When a (101) slab of DyNiGe in Pnma (no spin) is calculated with r2SCAN meta-GGA, the work function is 3.02 eV.
We ran r2SCAN meta-GGA on Hf4GaN2 in Cmcm and found that its bulk modulus is 193 GPa.
We ran r2SCAN+U on the (111) surface of MnF2 in Fm-3m and found that its ionization energy is 6.94 eV.
When Bi2InSe4I in Cmcm is calculated with r2SCAN+rVV10, the net magnetic moment is 0.00 μB/atom.
We ran r2SCAN meta-GGA on BaAlSiH in P3m1 and found that its formation energy is -0.55 eV/atom.
We ran rev-vdW-DF2 on As2Cl4 in P-1 and found that its density is 2.83 g/cm³ and its energy above competing phases is 45 meV/atom.
When Ra2CoSi2O7 in C2/c is calculated with r2SCAN+U, the bulk modulus is 82 GPa.
When Sc6Ga2N in Fm-3m is calculated with r2SCAN meta-GGA (remark: the magnetic order is undecided), the largest atomic moment is 0.08 μB, the magnetisation is 0.08 T, the size of the spin polarisation at Fermi level is 4 % and the lead of parallel spins over the best other order is 1 meV per magnetic atom.